First-principles data

PBEsol on r²SCAN geometries run on NbC (Fm-3m), Pd migration by the interstitial mechanism (remark: not checked against measurements; the ideal crystal is unstable in this method) finished: migration energy for three-dimensional diffusion = 3.02 eV, transition-state solution energy of Pd, highest saddle, vs. elemental bulk Pd = 9.84 eV, energy of the true interstitial relative to the lowest-energy configuration, in which it occupies a host site = 1.03 eV, Em for the direct interstitial mechanism, solute never residing on a host site = 1.99 eV
PBEsol on HSE06 geometries run on cubic yttria, aluminum substituting for yttrium (Al(Y)), charge +2, spin 1, on the Y site with 6 O at a mean 2.28 Å, about C2 symmetry, nucleus: O with 1 Al at 1.85 Å and 3 Y at 2.43 to 2.66 Å, 2.81 Å from the atom with the most spin, mean of 2 alike finished: isotropic ¹⁷O HFCC = -3.77 MHz, A_dip(¹⁷O) (A∥ = A_iso + 2A_dip) = -7.87 MHz, ¹⁷O quadrupolar coupling constant CQ = -1.38 MHz, Voronoi spin population of the atom = 0.169 electrons
PBEsol ΔSCF on r²SCAN geometries run on monoclinic HfO2(010) between Mo(110) electrodes, Mo atom (bonded to 2 O at 2.16 to 2.27 Å and 9 Mo at 2.66 to 3.24 Å; bonded to the added O; in the electrode's outer plane) at interstitial O (1.5 Å outside the electrode's outer plane) in a stack (remark: atoms' shifts narrowly missed their lab check; one small model of the interface) finished: Fermi-level-referenced Mo 3d5/2 binding energy (calibrated with one measured line) = 228.38 eV, Mo 3d XPS peak shift on the binding-energy scale, measured from the mean position inside the defect-free electrode = 0.20 eV, ΔE_init(Mo 3d) relative to the mean binding energy inside the electrode of the defect-free cell = 0.34 eV, final-state contribution to the Mo 3d core-level shift relative to the mean line inside the electrode without the defect = -0.14 eV
ωB97M-V//r²SCAN+rVV10 run on hydroxylated (101) surface of α-cristobalite SiO₂, 4.9 OH nm⁻², all single silanols, reaction O-Cu(dmap)* + H2 → O-CuH* + Hdmap (co-reactant's ligand exchange; following O-H* + Cu(dmap)2 → O-Cu(dmap)* + Hdmap; the grafted Cu is bonded to one O and one OH of the surface; dmap = 1-dimethylamino-2-propoxo), lateral cell area of 1.63 nm² (remark: not checked against measurements; the reference surface relaxed to a lower form) finished: reactant adsorption energy (negative if bound) = -0.06 eV, reaction energy after desorption of the gaseous product, relative to the separated reactants = 1.90 eV, energy of the adsorbed products relative to the separated reactants, before desorption = 0.36 eV, desorption energy of the gaseous product = 1.54 eV
HISS run on H interstitial near the SiO₂/GaN(1-100) interface, 3.5 Å into the amorphous SiO2 from interface 2, bonded to 1 O at charge +1, bonded to 1 Si at charge -1, Fermi level at the VBM of GaN, against H2 molecules (remark: one site in one model; its depth differs with its charge; not checked against measurements) finished: formation energy, charge state +1 = -2.67 eV
HSE06 run on an O vacancy with added N near the interface of Al2O3 on As-terminated In0.5Ga0.5As(001), 1.0 Å into the amorphous Al2O3 from interface 1, the upper As-terminated (001) face of In0.5Ga0.5As against Al2O3 (remark: one site in one model; shallow levels aren't counted) finished: thermodynamically stable charge state for all Fermi levels in the In₀.₅Ga₀.₅As gap = -1 e
PBEsol run on single adatom of Co on Cu(100) with one quarter of its top-layer sites taken by Ag (remark: the same calculation in r2SCAN+rVV10 missed its lab check on metal adatoms; the added element's arrangement is assumed) finished: adsorption energy relative to the free atom (negative = bound) = -3.515 eV
HSE06 run on W interstitial inside the layer of free-standing monolayer 2H-MoS₂ (remark: the same atoms are lower as another defect; not checked against measurements) finished: neutral defect formation energy referenced to bcc W = 5.00 eV
HSE06 ΔSCF on r²SCAN geometries run on a-InGaO (In:Ga = 3:1), In atom (neighbours O at 2.07, 2.15, 2.19, 2.29 and 2.32 Å; H at 1.86 Å; nearest metal In at 3.13 Å; 1.86 Å from the defect) at an O vacancy with one H 3.2 Å away (charge -1; as H on metal; the missing O was bonded to 4 In; the metals nearest to the vacant site are In at 1.8 Å, In at 1.8 Å, In at 2.4 Å, In at 3.8 Å and In at 3.8 Å) (remark: not checked against measurements; a learned potential made the glass; metals trap two of the electrons, and in HSE06 such forms are almost never as stable as charge +1; without the cell's charged background, about 0.2 eV higher per unit of positive charge) finished: core-electron binding energy shift ΔCEBE of In 3d from the In mean in the defect-free film = -0.47 eV
HSE06 run on an O vacancy near the interface of HfO2 on GaN(0001), 1.5 Å into the amorphous HfO2 from interface 2, the N face, (000-1), of GaN against HfO2, at a site bonded to 3 Hf (remark: one site in one model; one charge is only metastable; the glass itself may hold the carrier; the defect moves or rebonds away from this site; this method missed its lab check) finished: thermodynamic charge-state transition energy (0/-1) from the valence band top of GaN = 3.89 eV, E_CBM(GaN) − ε(0/-1) = -0.68 eV, thermodynamic transition level ε(0/-1) relative to the valence band maximum of amorphous HfO₂ = 4.65 eV, separation between the amorphous HfO₂ conduction-band edge and the 0/-1 trap level, EC − Et = 0.90 eV
rev-vdW-DF2//r²SCAN+rVV10 run on 4H-SiC(000-1):H (one H per top C atom) following adsorption of 24.4 O per square nanometre, A = 0.98 nm² per surface cell (remark: a rebuilt layer, which a real surface needn't reach; on the hexagonally stacked one of this polytype's two terraces; r2SCAN+rVV10 missed its lab check on level shifts) finished: ΔV_vac relative to the unmodified surface, referenced to the bulk-like potential in the slab interior = 0.92 eV
optB88-vdW//rev-vdW-DF2 run on reaction SiCH3* → CH3* + Si* on Si/Ti-terminated C54-TiSi2(131) (axes a < b < c) (remark: the same calculation in rev-vdW-DF2 missed its lab check) finished: activation barrier relative to the adsorbed reactant = 0.54 eV
PBEsol on HSE06+D3(BJ) geometries run on amorphous HfO₂ on single-layer WSe₂, Se vacancy with added 2 F (charge 0; 1.3 Å into the monolayer WSe2 from the interface; nearest its centre are F at 1.0 Å, F at 1.4 Å and W at 2.6 Å) in a stack (remark: atoms' shifts narrowly missed their lab check; one small model of the interface) finished: defect-induced initial-state ΔEB(Se 3d) for one atom at a distance of 3.2 Å from the defect center = 0.17 eV, defect-induced initial-state ΔEB(Se 3d) for one atom at a distance of 3.4 Å from the defect center = 0.19 eV, defect-induced O 1s XPS binding energy shift in the initial-state approximation for the one atom of the lower-valued of 2 types located 3.5 Å from the center of the defect = -0.40 eV, initial-state O 1s BE shift due to the defect for the atom with the higher of 2 distinct values 3.5 Å from its center = -0.23 eV, defect-induced initial-state ΔEB(Se 3d) for one atom at a distance of 3.5 Å from the defect center = 0.20 eV, defect-induced initial-state ΔEB(Se 3d) for one atom at a distance of 3.6 Å from the defect center = 0.21 eV
DD-PBE0 on r²SCAN geometries run on Ir interstitial in a-Ga₂O₃, total charge +2, EF halfway between the band edges, sample mean over cells with the metal at each cell's lowest-energy site (remark: not checked against measurements; a learned potential made the glass; charge or spin leaves the guest in some cells; an electronic state is unsure; the glass settled further in some cells) finished: formation energy with μ_Ir set to the energy of an isolated Ir atom = -5.57 eV
LAK on r²SCAN geometries run on a-GaZnO (Ga:Zn = 1:1), Ga atom (bonded to 4 O; 3.35 Å from the defect) at interstitial H (charge +1; as a hydroxyl; nearest metals Zn at 2.3 Å, Ga at 2.6 Å, Ga at 2.6 Å, Zn at 2.6 Å and Zn at 2.7 Å) (remark: such values missed their lab check; a learned potential made the glass) finished: C_Q(⁷¹Ga) = 12.5 MHz
r2SCAN run on amorphous mixed oxide of indium, gallium and zinc in the atomic proportions 2:3:1, O atom (bonded to 2 In and 1 Ga; 2.42 Å from the defect) at interstitial H (charge +1; as a hydroxyl; nearest metals Ga at 2.5 Å, In at 2.6 Å, In at 2.6 Å, In at 2.8 Å and Zn at 3.2 Å) (remark: not checked against measurements; a learned potential made the glass; includes a lasting rearrangement of the glass; without the cell's charged background, about 0.2 eV higher per unit of positive charge; with the core hole its sign may differ) finished: initial-state chemical shift of the O 1s binding energy from its mean in the defect-free film = -0.30 eV, ΔEB(O 1s, initial state) with respect to the same site in the defect-free cell = 0.13 eV
r2SCAN run on a-GaZnO (Ga:Zn = 1:5), Zn atom (bonded to 4 O; 3.18 Å from the defect) at interstitial H (charge -1; as H on metal; nearest metals Zn at 1.6 Å, Zn at 1.7 Å, Zn at 2.8 Å, Zn at 3.1 Å and Zn at 3.2 Å) (remark: not checked against measurements; a learned potential made the glass; usually not the lowest form at this charge; includes a lasting rearrangement of the glass; without the cell's charged background, about 0.2 eV higher per unit of positive charge; with the core hole its sign may differ) finished: initial-state chemical shift of the Zn 1s binding energy from its mean in the defect-free film = -0.18 eV, ΔEB(Zn 1s, initial state) with respect to the same site in the defect-free cell = -0.09 eV
HSE06 run on wurtzite AlN (P63mc), Ca on Al's site next to Ti on Al's site, charge +1, spin 1/2, about C1 symmetry, nucleus: Al with 4 N at 1.85 to 1.90 Å, 1.9 Å from the atom with the most spin, the higher in isotropic coupling's size of 2 such finished: quadrupole coupling constant CQ(²⁷Al) = 6.47 MHz, asymmetry parameter of the electric-field-gradient (EFG) tensor = 0.80, Voronoi spin population of the atom = -0.005 electrons, s-orbital spin population in the atom's PAW sphere = -0.003 electrons, spin-up minus spin-down p occupation in the atom's PAW sphere = -0.006 electrons, atomic d spin population ρd (PAW sphere) = 0.003 electrons
PBEsol on r²SCAN geometries run on Hf interstitial in hydrogenated amorphous silicon nitride (a-SiN:H, 20 at.% H), total charge +3, EF halfway between the band edges, sample mean over cells with the metal at each cell's lowest-energy site (remark: not checked against measurements; the glass is a bond-switching model; the guest binds to a flaw of the glass in some cells) finished: solution energy relative to bulk Hf = 2.74 eV, formation energy with μ_Hf set to the energy of an isolated Hf atom = -4.32 eV
rev-vdW-DF2 run on elementary step SiHCl₃* → SiHCl₂* + Cl* on RuSi(110) (CsCl structure, Ru/Si termination) precovered with 7.2 Cl nm⁻², lateral cell area: 0.97 nm² (remark: this method missed its lab check on clean surfaces' barriers; the surface itself rearranges; the layer rearranges into a higher form than its reference, and a lower one may exist; DFT didn't follow the whole path) finished: activation barrier relative to the adsorbed reactant = 1.60 eV, ETS relative to the gas-phase reactant = 1.22 eV
r2SCAN run on amorphous mixed oxide of indium, gallium and zinc in the atomic proportions 3:2:1, In atom (bonded to 4 O; to 5 O without the defect; 2.33 Å from the defect) at an O vacancy holding two H (charge +2; as one H on metal and a hydroxyl; the missing O was bonded to 1 In, 1 Ga and 1 Zn; nearest metals Zn at 1.9 Å, Ga at 1.9 Å, In at 2.3 Å, Ga at 3.3 Å and In at 3.7 Å) (remark: not checked against measurements; a learned potential made the glass; without the cell's charged background, about 0.2 eV higher per unit of positive charge; with the core hole its sign may differ) finished: initial-state chemical shift of the In 1s binding energy from its mean in the defect-free film = 0.53 eV, ΔEB(In 1s, initial state) with respect to the same site in the defect-free cell = 0.69 eV
HSE06 run on silicon vacancy (V_Si) in the vicinity of the Si(111)-SiO₂ interface, 0.7 Å inside Si, measured from interface 2, 1 O + 3 Si bonded (remark: one site in one model; one charge is only metastable; this method missed its lab check) finished: defect level (-1/-2) above EV of silicon = 1.35 eV, distance of the (-1/-2) trap level below EC of Si = -0.22 eV, thermodynamic transition level ε(-1/-2) relative to the valence band maximum of amorphous SiO₂ = 4.99 eV, separation between the amorphous SiO₂ conduction-band edge and the -1/-2 trap level, EC − Et = 2.48 eV
r2SCAN run on tetragonal STO, osmium substituting for titanium (Os(Ti)), spin magnetic moments of 3 and 2 μB in charge states +1 and 0, respectively (remark: depends on the cell's size; may include a distortion of the host itself) finished: generalised configuration coordinate offset ΔQ between the +1 and 0 charge states = 1.84 amu^½ Å, max. atomic displacement, +1/0 = 0.08 Å
RPBE//rev-vdW-DF2 run on the reaction NH* + O* → OH* + N* on Al/Cu-terminated η2-CuAl(001) (axes b < c < a) (remark: not checked against measurements) finished: ΔE_rxn (species adsorbed separately) = 0.61 eV